First-principles data

DD-RSH-CAM with spin-orbit coupling gives K4Hf5O12 (space group P-3m1) a theoretical excess of the least direct gap over the band gap by DD-RSH-CAM of 0.00 eV.

DD-RSH-CAM with spin-orbit coupling gives SrZnAsF (space group P4/nmm, No. 129) a theoretical excess of the least direct gap over the band gap by DD-RSH-CAM of 0.00 eV.

DD-RSH-CAM with spin-orbit coupling predicts that 1T-stannic selenide (space group P-3m1, No. 164) has a theoretical excess of the least direct gap over the band gap by DD-RSH-CAM of 0.63 eV.

DD-RSH-CAM with spin-orbit coupling gives K2GeTe3O12 (space group R-3m) a theoretical excess of the least direct gap over the band gap by DD-RSH-CAM of 0.25 eV.

DD-RSH-CAM with spin-orbit coupling gives cristobalite-type boron arsenate (space group I-4, No. 82) a theoretical excess of the least direct gap over the band gap by DD-RSH-CAM of 0.34 eV.

DD-RSH-CAM with spin-orbit coupling gives rock-salt MgSe (space group Fm-3m) a theoretical excess of the least direct gap over the band gap by DD-RSH-CAM of 0.94 eV.

DD-RSH-CAM with spin-orbit coupling gives Ag4HgGe2S7 (space group Cc, No. 9) a theoretical excess of the least direct gap over the band gap by DD-RSH-CAM of 0.07 eV.

DD-RSH-CAM with spin-orbit coupling gives chalcopyrite BeSnP2 a theoretical excess of the least direct gap over the band gap by DD-RSH-CAM of 0.07 eV.

DD-RSH-CAM with spin-orbit coupling predicts that Zn3Se2S (space group Cc, No. 9) has a theoretical excess of the least direct gap over the band gap by DD-RSH-CAM of 0.00 eV.

DD-RSH-CAM with spin-orbit coupling gives CsCu3S2 (space group P-3m1, No. 164) a theoretical excess of the least direct gap over the band gap by DD-RSH-CAM of 0.32 eV.

DD-RSH-CAM with spin-orbit coupling gives Ag2CdGeTeS3 (space group Cm, No. 8) a theoretical excess of the least direct gap over the band gap by DD-RSH-CAM of 0.07 eV.

DD-RSH-CAM with spin-orbit coupling predicts that Ba2TeBr2 (space group Pnma, No. 62) has a theoretical excess of the least direct gap over the band gap by DD-RSH-CAM of 0.00 eV.

DD-RSH-CAM with spin-orbit coupling predicts that Ag(C5H5N)(SCN) (space group P212121, No. 19) has a theoretical excess of the least direct gap over the band gap by DD-RSH-CAM of 0.24 eV.

DD-RSH-CAM with spin-orbit coupling gives magnesium orthotellurate (space group R3, No. 146) a theoretical excess of the least direct gap over the band gap by DD-RSH-CAM of 0.11 eV.

DD-RSH-CAM with spin-orbit coupling predicts that In6TeO12 (space group R-3, No. 148) has a theoretical excess of the least direct gap over the band gap by DD-RSH-CAM of 0.00 eV.

DD-RSH-CAM with spin-orbit coupling gives PtGeS (space group Pca21, No. 29) a theoretical excess of the least direct gap over the band gap by DD-RSH-CAM of 0.55 eV.

DD-RSH-CAM with spin-orbit coupling gives MgZnS2 (space group Pna21, No. 33) a theoretical excess of the least direct gap over the band gap by DD-RSH-CAM of 0.00 eV.

DD-RSH-CAM with spin-orbit coupling gives mercuric molybdate (space group C2/c, No. 15) a theoretical excess of the least direct gap over the band gap by DD-RSH-CAM of 0.28 eV.

DD-RSH-CAM with spin-orbit coupling predicts that In2(CN2)3 (space group R-3c, No. 167) has a theoretical excess of the least direct gap over the band gap by DD-RSH-CAM of 0.00 eV.

DD-RSH-CAM with spin-orbit coupling gives Na5H7Se4O18 (space group P-1, No. 2) a theoretical excess of the least direct gap over the band gap by DD-RSH-CAM of 0.00 eV.

DD-RSH-CAM with spin-orbit coupling predicts that Zn5In2S8 (space group I-4m2, No. 119) has a theoretical excess of the least direct gap over the band gap by DD-RSH-CAM of 0.00 eV.

DD-RSH-CAM with spin-orbit coupling predicts that ScAsSe (space group Pnma, No. 62) has a theoretical excess of the least direct gap over the band gap by DD-RSH-CAM of 0.63 eV.

DD-RSH-CAM with spin-orbit coupling predicts that Ba2HfO4 (space group I4/mmm, No. 139) has a theoretical excess of the least direct gap over the band gap by DD-RSH-CAM of 0.13 eV.

DD-RSH-CAM with spin-orbit coupling gives BaSn3O4 (space group P-62c, No. 190) a theoretical excess of the least direct gap over the band gap by DD-RSH-CAM of 0.00 eV.